formula  space group  system  method  remark  result
bixbyite yttrium oxide  -  copper-on-yttrium substitution (Cu_Y), on the Y site with 6 O neighbours at a mean 2.28 Å, net spin 2 μB at charge +2 and 1 μB at charge +1  r²SCAN + one-dimensional multiphonon theory with HSE06 coupling  the same atoms are lower as another defect; the spin is unsure; one charge would lose its carrier to a band; the host also self-traps holes; from an extrapolated curve; such values missed their lab check badly, and real capture can be far faster  direct NMP hole capture cross section, 300 K, charge state +1 1e-24 cm²
SiH4 adsorption on CoSi(100) terminated by both Co and Si, bearing 1.9 preadsorbed ethylcyclopentadienyl ligands per nm²  -  1.56 nm² cell  RPBE//rev-vdW-DF2  the same calculation in rev-vdW-DF2 missed its lab check on clean surfaces; it may split as it lands  adsorption energy, with more negative values meaning stronger binding -0.53 eV
N substituting for O near the a-Al2O3/a-InGa3Zn2O8 interface  -  0.7 Å into the amorphous Al2O3 from interface 1, at a site bonded to 3 Al, Fermi level at the VBM of amorphous InGa3Zn2O8, against N2 molecules and O2 molecules  DFT-r2SCAN  one site in one model; includes a wider rearrangement of the stack; not converged with the cell's size; not checked against measurements  defect formation energy in charge state +1 4.24 eV
bilayer of MoSiGeN4 (N-Si-N-Mo-N-Ge-N from the bottom) on WSi2N4 in AbBcBbA CaAbAaC stacking  -  sites lettered from the bottom, anions in capitals, strained to a common lattice  HSE06-D3(BJ) on r²SCAN+rVV10 geometries  not checked against measurements  electrostatic potential step Δφ across the slab (vacuum above minus below) -725.3 mV
2×1-reconstructed Si(100) slab with both atoms of every dimer singly F-terminated  -  surface Si atom (bonded to F and 2 Si, and to F of the adsorbate; 1.5 Å below the adsorbate-free surface's top heavy atom) beside reacted ClF3 (split into Cl (on Si) and 3 × F (on Si)), coverage 0.85 per nm²  PBEsol ΔSCF on r²SCAN+rVV10 geometries  other products may be lower  Si 2p3/2 core-level binding energy (CLBE, from the surface's pre-adsorption vacuum level, aligned to one measured peak) 107.57 eV; Si 2p3/2 core-level shift with respect to the substrate line 1.94 eV
HZO  P21  interstitial gold (Au_i), an ordered alloy  DFT-r2SCAN  the guest may have taken a host atom's site; this charge state isn't settled  nearest-neighbour Au–Zr distance, charge state -2 2.46 angstrom
alumina  R-3c  (01-12) cleavage with H occupying interstitial sites on the fracture plane, corundum-type structure, 2.05 H per nm² or 1 per 2 primitive cells of the plane, neutral cell, cut between atomic planes 1.35 Å apart, with O outermost on both sides  DFT-r2SCAN  -  normal traction T_n at rigid opening δ = 0.25 Å 36.2 GPa; normal traction T_n at rigid opening δ = 0.4 Å 40.0 GPa; normal traction T_n at rigid opening δ = 0.45 Å 39.8 GPa; normal traction T_n at rigid opening δ = 0.65 Å 35.2 GPa; normal traction T_n at rigid opening δ = 0.9 Å 26.5 GPa; normal traction T_n at rigid opening δ = 1.4 Å 12.7 GPa
amorphous Al2O3 film between (110)-oriented molybdenum electrodes  -  Al atom (bonded to 5 O at 1.80 to 1.99 Å; 5.0 Å into the amorphous Al2O3 from the electrode's outer plane) in a stack  PBEsol ΔSCF on r²SCAN geometries  atoms' shifts narrowly missed their lab check; one small model of the interface; the stack has a lower, rebuilt form; the oxide's binding energies are probably too high  Al 2p BE (vs. E_F, calibrated to one measured line) 75.36 eV
an extra Sc atom in amorphous sp²-bonded BN  -  Fermi level at mid-gap  HSE06 on r²SCAN geometries  not checked against measurements; the glass is a bond-switching model; the guest binds to a flaw of the glass in some cells; an electronic state is unsure  most stable charge state 1 e
4H-silicon carbide  -  interstitial molybdenum (Mo_i), 4H polytype, charge +2, spin 1, about Cs symmetry, nucleus: Si with 4 C at 1.88 to 1.89 Å, 3.66 Å from the atom with the most spin, mean of 2 alike  PBEsol on HSE06 geometries  the ground state is unsure  atomic spin population (Voronoi partitioning) 0.008 electrons
gaseous ZnEtF  -  name: ethylfluorozinc  G0W0@ωB97X-D3(BJ)//ωB97X-D3(BJ)  not checked against measurements  binding energy of occupied level 8, counted from the highest, with levels of like energy grouped 15.5 eV; binding energy of occupied level 9, counted from the highest, with levels of like energy grouped 17.7 eV; binding energy of occupied level 10, counted from the highest, with levels of like energy grouped 17.7 eV; binding energy of occupied level 11, counted from the highest, with levels of like energy grouped 20.6 eV; binding energy of occupied level 12, counted from the highest, with levels of like energy grouped 24.3 eV; binding energy of occupied level 13, counted from the highest, with levels of like energy grouped 34.3 eV
clean Ru(0001)  -  band of the symmetric Ru-N stretch of N bonded to two C and two Ru (mixed with the motion of the slab's own bonds; one mode per cell) at the reacting site before the step SiMe3* → SiMe2* + Me* (earlier: SiMe3(NMe2) dissociates at its bond to NMe2), 1.0 nm² cell  rev-vdW-DF2  not checked against measurements  infrared intensity per cell for polarization perpendicular to the surface 0.7 km/mol
bare (010) face of beta-phase Ga2O3  -  reaction Ga(OiPr)2* + iPrOH(g) → Ga(OiPr)3* + H* (on O) at a top Ga atom (originally bonded to 3 O), 1.37 nm² cell  ωB97M-V//r²SCAN+rVV10  not checked against measurements; a state may be metastable; the surface is metastable, as it has a lower form  ΔE of ligand uptake -1.26 eV
wurtzite gallium nitride  -  zinc-beryllium pair (Zn_Ga–Be_Ga), net spin 1 μB at charge +1 and 0 μB at charge 0  HISS  one charge is never the lowest (negative U)  generalized coordinate change ΔQ, charge states +1/0 1.97 amu^½ Å; largest atomic displacement between the +1 and 0 charge states 0.17 angstrom
zinc blende gallium arsenide  F-43m  calcium-on-gallium substitution (Ca_Ga), charge -1  DFT-r2SCAN  -  mean Bader charge on 4 As atoms at 2.7 Å from the defect centre -0.91 e; mean Bader charge on 11 Ga atoms at 4.1 Å from the defect centre 0.67 e
bare monoclinic HfO2(001)  -  Al atom (in AlCl2; bonded to 2 Cl, and to 2 O of the surface) of reacted AlCl3 (split into AlCl2 (on Hf and O) and Cl (on Hf)), coverage 0.95 per nm²  HSE06 ΔSCF on r²SCAN+rVV10 geometries  not checked against measurements; the surface is metastable, as it has a lower form; other products may be lower  Al 2p3/2 XPS peak shift in binding energy, referenced to Al with 3 bonded Cl neighbours in AlCl3 vapour -3.23 eV